P63mc 4H-SiC with 6.25% Al occupancy of the Si sublattice (3.0×10²¹ cm⁻³) (periodic neutral impurity centers of 3m symmetry, hexagonal site with a first shell of 4 C, pristine r2SCAN lattice vectors, non-SOC calculation) was studied in TASK on r2SCAN geometries (remark: the same calculation in HSE06 missed its lab check; another form is close in energy, and other methods may prefer it), where its optical effective mass (undoped host with as many holes in rigid bands) equals 1.08 m_e and its unscreened plasma energy (undoped host with as many holes in rigid bands) equals 1.97 eV.